Relaxed structures from a DFT study of CoCl adsorbed on Al/Co-terminated CoAl(110) precovered with 6.6 H per nm²

They can include metastable forms and reference structures, such as a clean host or a free molecule. Learned potentials proposed many of the starting structures, and made any amorphous part.

A slab (Al32ClCo33H6, net moment 4.3 μB), relaxed in rev-vdW-DF2 with the first 32 atoms held:
72
Lattice="9.8332 0 0 -3.2777 9.2708 0 0 0 22.5" pbc="T T F"
Al 0 0 6
Co 2.458 0 6
Al 4.917 0 6
Co 7.375 0 6
Co -0.819 2.318 6
Al 1.639 2.318 6
Co 4.097 2.318 6
Al 6.555 2.318 6
Al -1.639 4.635 6
Co 0.819 4.635 6
Al 3.278 4.635 6
Co 5.736 4.635 6
Co -2.458 6.953 6
Al 0 6.953 6
Co 2.458 6.953 6
Al 4.917 6.953 6
Co 0.819 1.159 8.007
Al 3.278 1.159 8.007
Co 5.736 1.159 8.007
Al 8.194 1.159 8.007
Al 0 3.477 8.007
Co 2.458 3.477 8.007
Al 4.917 3.477 8.007
Co 7.375 3.477 8.007
Co -0.819 5.794 8.007
Al 1.639 5.794 8.007
Co 4.097 5.794 8.007
Al 6.555 5.794 8.007
Al -1.639 8.112 8.007
Co 0.819 8.112 8.007
Al 3.278 8.112 8.007
Co 5.736 8.112 8.007
Al 0 0 10.001
Co 2.458 0.002 10.006
Al 4.917 0 9.995
Al 1.624 2.317 9.993
Co 4.09 2.314 10.007
Al 6.534 2.306 9.994
Co 8.995 2.322 10.024
Al -1.639 4.635 10.029
Co 0.808 4.646 10.024
Al 3.278 4.636 10.033
Co 5.747 4.625 10.024
Co -2.439 6.949 10.024
Al 0.021 6.965 9.994
Co 2.465 6.957 10.007
Al 4.931 6.954 9.993
Co 4.098 9.268 10.006
Co 5.711 1.146 11.994
Co 0.811 1.158 11.998
Co 2.397 3.398 11.964
Co 7.32 3.425 12.038
Co -0.765 5.846 12.038
Co 4.159 5.873 11.964
Co 0.844 8.125 11.994
Co 5.744 8.113 11.997
Al 3.272 1.149 12.087
Al 8.185 1.133 12.067
Al -0.022 3.479 12.128
Al 4.834 3.506 12.116
Al 1.721 5.765 12.117
Al 6.577 5.793 12.127
Al -1.629 8.138 12.067
Al 3.283 8.122 12.087
H 4.91 0.005 12.983
H 6.596 2.182 12.976
H 1.504 2.367 12.989
H 5.05 6.904 12.988
H -0.041 7.089 12.976
H -3.272 9.267 12.96
Co -1.64 4.636 13.758
Cl 8.185 4.643 15.846

A slab (Al32ClCo33H6, net moment 4.1 μB), relaxed in rev-vdW-DF2 with the first 32 atoms held:
72
Lattice="9.8332 0 0 -3.2777 9.2708 0 0 0 22.5" pbc="T T F"
Al 0 0 6
Co 2.458 0 6
Al 4.917 0 6
Co 7.375 0 6
Co -0.819 2.318 6
Al 1.639 2.318 6
Co 4.097 2.318 6
Al 6.555 2.318 6
Al -1.639 4.635 6
Co 0.819 4.635 6
Al 3.278 4.635 6
Co 5.736 4.635 6
Co -2.458 6.953 6
Al 0 6.953 6
Co 2.458 6.953 6
Al 4.917 6.953 6
Co 0.819 1.159 8.007
Al 3.278 1.159 8.007
Co 5.736 1.159 8.007
Al 8.194 1.159 8.007
Al 0 3.477 8.007
Co 2.458 3.477 8.007
Al 4.917 3.477 8.007
Co 7.375 3.477 8.007
Co -0.819 5.794 8.007
Al 1.639 5.794 8.007
Co 4.097 5.794 8.007
Al 6.555 5.794 8.007
Al -1.639 8.112 8.007
Co 0.819 8.112 8.007
Al 3.278 8.112 8.007
Co 5.736 8.112 8.007
Al 4.93 0.02 10.009
Co 7.384 0.001 10.008
Co -0.814 2.312 10.008
Al 1.646 2.312 10.005
Co 4.094 2.327 10.007
Al 6.559 2.323 9.988
Co 0.81 4.634 10.024
Al 3.269 4.641 10.009
Co 5.728 4.639 10.008
Al 8.184 4.621 9.993
Al -0.005 6.947 10.015
Co 7.377 6.944 10.024
Co 2.451 6.96 10.021
Al 4.909 6.958 10.005
Al -3.27 9.265 10.01
Co -0.811 9.266 10.02
Co 0.835 1.159 12.002
Co 5.795 1.239 11.958
Co 2.455 3.465 12.004
Co 7.369 3.464 11.993
Co -0.851 5.749 12.034
Co 4.095 5.808 12.002
Co 0.818 8.11 11.985
Co 5.727 8.103 12.005
Al 3.335 1.146 12.114
Al 8.212 1.157 12.086
Al -0.001 3.451 12.08
Al 4.909 3.493 12.08
Al 1.636 5.79 12.125
Al 6.533 5.785 12.076
Al -1.641 8.106 12.126
Al 3.247 8.162 12.116
H 1.755 2.233 12.975
H 6.46 2.421 12.985
H 8.141 4.585 12.973
H 3.221 4.677 12.962
H 4.797 7.033 12.976
H -3.217 9.228 12.962
Co 0.022 6.978 13.758
Cl 0.062 6.989 15.847

A slab (Al32ClCo33H6, net moment 4.5 μB), relaxed in rev-vdW-DF2 with the first 32 atoms held:
72
Lattice="9.8332 0 0 -3.2777 9.2708 0 0 0 22.5" pbc="T T F"
Al 0 0 6
Co 2.458 0 6
Al 4.917 0 6
Co 7.375 0 6
Co -0.819 2.318 6
Al 1.639 2.318 6
Co 4.097 2.318 6
Al 6.555 2.318 6
Al -1.639 4.635 6
Co 0.819 4.635 6
Al 3.278 4.635 6
Co 5.736 4.635 6
Co -2.458 6.953 6
Al 0 6.953 6
Co 2.458 6.953 6
Al 4.917 6.953 6
Co 0.819 1.159 8.007
Al 3.278 1.159 8.007
Co 5.736 1.159 8.007
Al 8.194 1.159 8.007
Al 0 3.477 8.007
Co 2.458 3.477 8.007
Al 4.917 3.477 8.007
Co 7.375 3.477 8.007
Co -0.819 5.794 8.007
Al 1.639 5.794 8.007
Co 4.097 5.794 8.007
Al 6.555 5.794 8.007
Al -1.639 8.112 8.007
Co 0.819 8.112 8.007
Al 3.278 8.112 8.007
Co 5.736 8.112 8.007
Co 2.444 0.012 10.023
Al 9.824 0.007 10.028
Co -0.802 2.316 10.024
Al 1.653 2.337 9.992
Co 4.103 2.319 10.006
Al 6.567 2.309 10.04
Al -1.634 4.644 9.99
Co 0.824 4.642 10.007
Al 3.285 4.63 9.994
Co 5.737 4.629 10.006
Co 2.452 6.947 10.007
Al 4.903 6.934 9.995
Al -0.01 6.96 10.008
Co 7.36 6.963 10.023
Al 1.633 9.263 9.989
Co 4.103 9.255 10.024
Co 5.684 1.067 11.966
Co 0.837 1.209 12.033
Co 2.493 3.509 11.995
Co 7.439 3.56 11.966
Co 4.079 5.749 11.996
Co -0.828 5.803 11.999
Co 0.812 8.115 11.999
Co 5.696 8.08 12.033
Al 3.282 1.175 12.067
Al 4.988 3.426 12.117
Al 0.026 3.507 12.079
Al 1.632 5.8 12.081
Al 6.544 5.786 12.078
Al -1.653 8.12 12.12
Al 3.256 8.078 12.084
Al 8.136 1.199 12.165
H 4.752 0.072 12.992
H 1.75 2.344 12.961
H 3.421 4.532 12.993
H -1.5 4.583 12.993
H 4.837 6.904 12.96
H -0.068 7.001 12.955
Co 9.813 0.016 13.761
Cl -3.266 9.267 15.85

A slab (Al32ClCo33H6, net moment 4.1 μB), relaxed in rev-vdW-DF2 with the first 32 atoms held:
72
Lattice="9.8332 0 0 -3.2777 9.2708 0 0 0 22.5" pbc="T T F"
Al 0 0 6
Co 2.458 0 6
Al 4.917 0 6
Co 7.375 0 6
Co -0.819 2.318 6
Al 1.639 2.318 6
Co 4.097 2.318 6
Al 6.555 2.318 6
Al -1.639 4.635 6
Co 0.819 4.635 6
Al 3.278 4.635 6
Co 5.736 4.635 6
Co -2.458 6.953 6
Al 0 6.953 6
Co 2.458 6.953 6
Al 4.917 6.953 6
Co 0.819 1.159 8.007
Al 3.278 1.159 8.007
Co 5.736 1.159 8.007
Al 8.194 1.159 8.007
Al 0 3.477 8.007
Co 2.458 3.477 8.007
Al 4.917 3.477 8.007
Co 7.375 3.477 8.007
Co -0.819 5.794 8.007
Al 1.639 5.794 8.007
Co 4.097 5.794 8.007
Al 6.555 5.794 8.007
Al -1.639 8.112 8.007
Co 0.819 8.112 8.007
Al 3.278 8.112 8.007
Co 5.736 8.112 8.007
Co 2.452 0.007 10.008
Al 9.826 0.006 10.005
Al 1.631 2.324 10.009
Co 4.087 2.317 10.007
Al 6.542 2.298 10.009
Co 9.006 2.322 10.021
Al -1.634 4.642 10.015
Co 0.817 4.645 10.024
Al 3.285 4.631 10.006
Co 5.743 4.629 10.02
Al 4.925 6.948 10.01
Co -2.449 6.954 10.024
Al 0.01 6.968 9.993
Co 2.466 6.95 10.009
Al 1.635 9.265 9.988
Co 4.1 9.262 10.008
Co 5.681 1.076 11.958
Co 0.806 1.157 12.002
Co 2.469 3.483 12.005
Co 7.377 3.478 11.985
Co -0.787 5.839 12.034
Co 4.102 5.779 12.002
Co 0.83 8.121 11.993
Co 5.741 8.123 12.005
Al 3.26 1.161 12.08
Al 8.138 1.171 12.116
Al 4.948 3.426 12.115
Al 0.003 3.482 12.126
Al 1.662 5.804 12.08
Al 6.56 5.798 12.125
Al -1.637 8.136 12.076
Al 3.285 8.096 12.086
H 4.794 0.051 12.986
H 9.721 0.084 12.976
H 1.575 2.362 12.963
H 3.397 4.554 12.976
H 4.972 6.913 12.963
H 0.01 7.034 12.974
Co 8.176 4.609 13.758
Cl 8.152 4.599 15.848

A slab (Al32ClCo33H6, net moment 2.2 μB), relaxed in rev-vdW-DF2 with the first 32 atoms held:
72
Lattice="9.8332 0 0 -3.2777 9.2708 0 0 0 22.5" pbc="T T F"
Al 0 0 6
Co 2.458 0 6
Al 4.917 0 6
Co 7.375 0 6
Co -0.819 2.318 6
Al 1.639 2.318 6
Co 4.097 2.318 6
Al 6.555 2.318 6
Al -1.639 4.635 6
Co 0.819 4.635 6
Al 3.278 4.635 6
Co 5.736 4.635 6
Co -2.458 6.953 6
Al 0 6.953 6
Co 2.458 6.953 6
Al 4.917 6.953 6
Co 0.819 1.159 8.007
Al 3.278 1.159 8.007
Co 5.736 1.159 8.007
Al 8.194 1.159 8.007
Al 0 3.477 8.007
Co 2.458 3.477 8.007
Al 4.917 3.477 8.007
Co 7.375 3.477 8.007
Co -0.819 5.794 8.007
Al 1.639 5.794 8.007
Co 4.097 5.794 8.007
Al 6.555 5.794 8.007
Al -1.639 8.112 8.007
Co 0.819 8.112 8.007
Al 3.278 8.112 8.007
Co 5.736 8.112 8.007
Al -0.001 0.025 9.987
Co 2.461 0.002 10.001
Al 1.619 2.316 9.988
Co 4.083 2.303 9.997
Al 6.544 2.306 10.039
Co 8.99 2.335 10.02
Al -1.635 4.649 10.034
Co 0.828 4.638 9.999
Al 3.29 4.622 10.039
Co 5.732 4.633 10.021
Co 2.486 6.926 10.036
Co -2.447 6.974 9.985
Al 0.016 6.961 9.991
Al 1.643 9.249 9.993
Co 4.098 9.262 9.999
Al 4.926 6.944 10.059
Co 5.797 8.249 11.945
Co 5.677 1.032 11.962
Co 0.799 1.191 12.001
Co 2.388 3.407 11.981
Co -0.744 5.896 11.957
Al 6.639 5.902 12.005
Co 0.842 8.097 12.012
Al 3.253 1.132 12.07
Al 8.14 1.201 12.101
Al 4.875 3.352 12.05
Al -0.051 3.52 12.093
Co 7.366 3.486 12.053
Al 1.646 5.766 12.058
Al 3.332 8.082 12.082
Al -1.612 8.152 12.069
Co 4.128 5.743 12.198
H 2.927 4.636 12.916
H 4.744 0.059 12.995
H 1.737 2.221 12.998
H 0.187 6.868 12.992
H -3.109 9.221 12.984
H 7.341 3.49 13.65
Co 6.025 4.508 13.751
Cl 4.6 5.908 14.558

A slab (Al32Co32H6), relaxed in rev-vdW-DF2 with the first 32 atoms held:
70
Lattice="9.8332 0 0 -3.2777 9.2708 0 0 0 22.5" pbc="T T F"
Al 0 0 6
Co 2.458 0 6
Al 4.917 0 6
Co 7.375 0 6
Co -0.819 2.318 6
Al 1.639 2.318 6
Co 4.097 2.318 6
Al 6.555 2.318 6
Al -1.639 4.635 6
Co 0.819 4.635 6
Al 3.278 4.635 6
Co 5.736 4.635 6
Co -2.458 6.953 6
Al 0 6.953 6
Co 2.458 6.953 6
Al 4.917 6.953 6
Co 0.819 1.159 8.007
Al 3.278 1.159 8.007
Co 5.736 1.159 8.007
Al 8.194 1.159 8.007
Al 0 3.477 8.007
Co 2.458 3.477 8.007
Al 4.917 3.477 8.007
Co 7.375 3.477 8.007
Co -0.819 5.794 8.007
Al 1.639 5.794 8.007
Co 4.097 5.794 8.007
Al 6.555 5.794 8.007
Al -1.639 8.112 8.007
Co 0.819 8.112 8.007
Al 3.278 8.112 8.007
Co 5.736 8.112 8.007
Co 2.455 0.003 10.01
Al 4.92 0.005 10.018
Co 7.382 -0.001 10.01
Co -0.813 2.314 10.011
Al 1.646 2.313 10.011
Co 4.094 2.325 10.009
Al 6.559 2.322 9.996
Co 0.823 4.628 10.009
Al 3.27 4.641 10.011
Co 5.729 4.64 10.01
Al 8.191 4.632 9.998
Al -0.004 6.948 10.017
Co 2.463 6.951 10.011
Al 4.91 6.958 10.011
Co 7.367 6.954 10.009
Al -3.27 9.266 10.012
Co 0.817 8.108 11.943
Co 0.833 1.152 12.011
Co 5.783 1.221 11.966
Co 2.456 3.475 12.009
Co 7.377 3.475 12
Co -0.86 5.736 11.968
Co 4.087 5.804 12.01
Co 5.736 8.109 12.009
Al 3.329 1.135 12.119
Al 8.208 1.158 12.079
Al 0.004 3.466 12.079
Al 4.911 3.489 12.076
Al 1.59 5.815 12.124
Al 6.545 5.794 12.078
Al -1.603 8.072 12.124
Al 3.238 8.152 12.121
H 1.731 2.256 12.973
H 6.486 2.397 12.973
H 8.181 4.612 12.973
H 3.226 4.671 12.97
H 4.821 7.023 12.972
H -3.234 9.238 12.971
